AuCuSn2 in P-3m1
functional: PBEsol
density of states within about 0.2 eV of the Fermi level: 0.320 states/eV per atom
mean Fermi velocity: 11.59 10⁵ m/s

ScZrGa2 in Pmmm
functional: SCAN
density of states within about 0.2 eV of the Fermi level: 0.756 states/eV per atom
mean Fermi velocity: 3.691 10⁵ m/s

NbWS2Se2 in P3m1
functional: LDA
density of states within about 0.2 eV of the Fermi level: 0.455 states/eV per atom

Os3Si in Fm-3m
functional: PBEsol
density of states within about 0.2 eV of the Fermi level: 1.346 states/eV per atom
mean Fermi velocity: 2.886 10⁵ m/s

Ti2TaWN4 in P3m1, -3% (0001) biaxial strain
functional: PBE
density of states within about 0.2 eV of the Fermi level: 0.382 states/eV per atom

TiS (titanium monosulphide) in P-6m2
functional: PBE
remark: doubtful
density of states within about 0.2 eV of the Fermi level: 0.202 states/eV per atom

TaW2 in I4/mmm
functional: SCAN
density of states within about 0.2 eV of the Fermi level: 0.359 states/eV per atom
mean Fermi velocity: 8.213 10⁵ m/s

HfNbCN in R3m
functional: r2SCAN
density of states within about 0.2 eV of the Fermi level: 0.325 states/eV per atom
mean Fermi velocity: 6.702 10⁵ m/s

TaAlN in P4/nmm
functional: PBE
density of states within about 0.2 eV of the Fermi level: 0.354 states/eV per atom

Ti2AlCu in P4mm
functional: PBEsol
density of states within about 0.2 eV of the Fermi level: 0.783 states/eV per atom
mean Fermi velocity: 2.542 10⁵ m/s
Drude plasma energy (mean over directions): 3.543 eV
Drude plasma energy (in the basal plane): 3.779 eV
Drude plasma energy (along c): 3.018 eV
resistivity times mean free path, ρλ (mean over directions): 11.80 10⁻¹⁶ Ω m²

TeSe3 in P4/mmm
functional: PBEsol
remark: doubtful
density of states within about 0.2 eV of the Fermi level: 0.501 states/eV per atom

VCrH in Cm, (001)-plane biaxial strain: +4.5%, cell clamped out of plane
functional: PBE
density of states within about 0.2 eV of the Fermi level: 0.670 states/eV per atom
mean Fermi velocity: 2.698 10⁵ m/s
energy relative to the unstrained cell: 46.83 meV/atom
mean in-plane stress, positive in tension: 16.84 GPa

NiGe in P213
functional: LDA
density of states within about 0.2 eV of the Fermi level: 0.448 states/eV per atom

InNbS4 in P-6m2
functional: LDA
density of states within about 0.2 eV of the Fermi level: 0.959 states/eV per atom

Co2Ni2As3P in Pmm2, at p = 20 GPa
functional: PBE
density of states within about 0.2 eV of the Fermi level: 0.539 states/eV per atom

CuZn4As3 in P-6m2
functional: vdW-DF-cx
density of states within about 0.2 eV of the Fermi level: 0.294 states/eV per atom

NbSSe, two-dimensional structure
functional: PBEsol
density of states within about 0.2 eV of the Fermi level: 0.889 states/eV per atom

FeGa2 in P4/mmm, constrained to the FeSi2 lattice
functional: r2SCAN
density of states within about 0.2 eV of the Fermi level: 0.488 states/eV per atom
mean Fermi velocity: 4.566 10⁵ m/s
spin polarisation near the Fermi level: -39.51 %
largest spin moment on one atom: 0.919 μB

AgTe2Se in I4/mmm, -4.5% uniaxial strain parallel to [001]
functional: SCAN
remark: doubtful
density of states within about 0.2 eV of the Fermi level: 0.478 states/eV per atom
energy relative to the unstrained cell: 12.70 meV/atom

FeCoPd2 in Cmmm
functional: PBE
density of states within about 0.2 eV of the Fermi level: 0.948 states/eV per atom
mean Fermi velocity: 2.930 10⁵ m/s
spin polarisation near the Fermi level: -70.59 %
largest spin moment on one atom: 3.030 μB
Drude plasma energy (mean over directions): 5.962 eV
resistivity times mean free path, ρλ (mean over directions): 9.108 10⁻¹⁶ Ω m²

face-centered cubic elemental ruthenium
functional: LDA
density of states within about 0.2 eV of the Fermi level: 1.023 states/eV per atom
mean Fermi velocity: 7.127 10⁵ m/s
shear modulus (Hill average): 215.4 GPa
Young's modulus (Hill average): 539.6 GPa
elastic constant C11: 552.5 GPa
elastic constant C12: 268.2 GPa
expt.: Ru (P63/mmc): shear modulus = 172 GPa, Young's modulus = 414 GPa (static)

cubic Laves phase Au2Bi
functional: LDA
density of states within about 0.2 eV of the Fermi level: 0.227 states/eV per atom

Nb2Mo3Co3 in Amm2
functional: r2SCAN
density of states within about 0.2 eV of the Fermi level: 1.169 states/eV per atom

CdRuP2 in R3m, constrained to the ZnRuP2 lattice
functional: r2SCAN
density of states within about 0.2 eV of the Fermi level: 0.796 states/eV per atom
mean Fermi velocity: 3.949 10⁵ m/s